DFT results

With r2SCAN+rVV10, we obtain for Eu5Sn2As6 (Pbam, No. 55) an EFG tensor eigenvalue V_zz for Sn of -3.18 ×10²¹ V/m² and an asymmetry parameter of the electric field gradient at Sn of 0.18.

Calculations on La3Y4Ag (P4/mmm, No. 123) with r²SCAN (remark: metallic, and in good metals electrons carry most of the heat) yield a B/G ratio of 1.43, a longitudinal acoustic velocity of 3.62 km/s, a transverse elastic wave velocity v_t of 2.18 km/s, a mean sound velocity v_m of 2.41 km/s, a θ_D of 224 K and a κ_L,min of 0.43 W/m·K.

With r²SCAN, we obtain for V3CrGa2N2 (P3m1, No. 156) an electronic density of states at the Fermi level N(E_F) of 0.52 per eV per atom.

With r²SCAN, we obtain for Fr3Mg2F7 (I4/mmm) a ΔH_f of -3.3 eV atom⁻¹.

Calculations on YBiWO6 (P-31c, No. 163) with r²SCAN yield a Bader volume averaged over Y sites of 12.6 Å^3, a Bader volume averaged over Bi sites of 18.3 Å^3, a Bader volume averaged over W sites of 8.7 Å^3 and a Bader volume averaged over O sites of 14.5 Å^3.

With r²SCAN, we obtain for Sr2InIrO6 (C2/m) a conduction-band effective mass of 7.10 m_0.

With r²SCAN, we obtain for Hf5Ti (P-62m, No. 189) an interband ε_2 at 3 eV of 19 and an interband ε_2 at 5 eV of 7.1.

Calculations on TiVMnFe (P4mm, No. 99) with r²SCAN yield a Ti 3d PDOS at E_F (states/eV/Ti atom) of 0.47, a V 3d PDOS at E_F (states/eV/V atom) of 0.43, a Mn 3d PDOS at E_F (states/eV/Mn atom) of 0.48 and a Fe 3d PDOS at E_F (states/eV/Fe atom) of 0.47.

Calculations on Cu2MnPaO6 (P1, No. 1) with HSE yield a calculated electronic band gap of 3.0 eV.

Calculations on KCaMoF6 (P-31c, No. 163) with r2SCAN+U yield an energy above the hull (EAH) of 43 meV atom⁻¹ and a theoretical density of 3.03 g cm⁻³.

Calculations on RbBiCrCl6 (C2) with r2SCAN+U+rVV10 yield a NN Cr–Cl separation of 2.40 Å, a NN Bi–Cl separation of 2.64 Å and a NN Rb–Cl separation of 3.22 Å.

Calculations on Ce3Ag4Sn4 (Immm, No. 71) with r²SCAN yield a Ce-projected spin moment magnitude from a calculation with spin-orbit coupling of 1.03 Bohr magnetons.

Calculations on C20H28AuS6 (P-1, No. 2) with r2SCAN+rVV10 yield an avg. Bader charge (Au) of 0.42 e, an avg. Bader charge (C) of -0.06 e, an avg. Bader charge (H) of 0.01 e and an avg. Bader charge (S) of 0.09 e.

Calculations on C4H5N3O5 (P-1, No. 2) with HSE yield a calculated smallest valence-to-conduction band separation at the same k-point of 3.67 eV and a calculated band gap including spin-orbit coupling of 3.61 eV.

With r²SCAN, we obtain for MnCoP2 (Pmn2_1, No. 31) a magnetization M of 0.0 Bohr magnetons per atom.

With HSE, we obtain for 2H-chromium disulfide a calculated smallest valence-to-conduction band separation at the same k-point of 1.13 eV.

With r²SCAN, we obtain for Sc4GaCBi (Cmcm, No. 63) a Sc 3d orbital occupancy per atom of 1.8, a Sc 3d-band center vs. E_F (occupied states) of -2.30 eV, a Ga 4s orbital occupancy per atom of 1.3, a Ga 4s-band center vs. E_F (occupied states) of -6.18 eV, a Ga 4p orbital occupancy per atom of 2.9 and a Ga 4p-band center vs. E_F (occupied states) of -1.44 eV.

Calculations on Ca2LaBiO6 (R-3, No. 148) with r2SCAN shifted to the HSE06 gap yield an ordinary-ray index of refraction at a wavelength of 589 nm of 2.03 and a refractive index n in the crystallographic c direction at λ = 589 nm of 2.02.

With r²SCAN, we obtain for Ni14ZnSn (P4/mmm) an avg. Bader charge (Ni) of -0.06 e, an avg. Bader charge (Zn) of 0.33 e and an avg. Bader charge (Sn) of 0.54 e.

Calculations on Na4TlBr5 (Immm, No. 71) with r2SCAN+rVV10 yield a b-axis hole mass m_h,b of 0.23 m_0 and a hole effective mass along a of 8.5 m_0.

Calculations on Mg2Pd2In (R-3m, No. 166) with r²SCAN yield a Pd 4d PDOS at E_F (states/eV/Pd atom) of 0.22, an In 5s PDOS at E_F (states/eV/In atom) of 0.057 and an In 5p PDOS at E_F (states/eV/In atom) of 0.72.

With r²SCAN, we obtain for Sc2Cu2Ga3 (Cmcm, No. 63) an avg. Bader charge (Sc) of 1.55 e, an avg. Bader charge (Cu) of -0.47 e and an avg. Bader charge (Ga) of -0.72 e.

With r²SCAN, we obtain for α-cobalt metal (P6_3/mmc, No. 194) an absorption cross section per unit volume of a small sphere in water from 400 to 700 nm of 9.3 μm²/μm³ and an absorption cross section per unit volume of a small sphere in water from 700 to 1350 nm of 4.0 μm²/μm³.

With r2SCAN+rVV10, we obtain for Tl6ICl5 (C2/m, No. 12) a density-of-states mass of conduction electrons of 0.50 m_0, an effective density of states at the conduction band edge at room temperature of 8.8e+18 cm^-3, an energy separation to the next conduction band of 0.74 eV, a hole mass of 0.48 m_0, a density of states effective mass of holes of 0.63 m_0 and a hole effective density of states (Nv) at room temperature of 1.2e+19 cm^-3.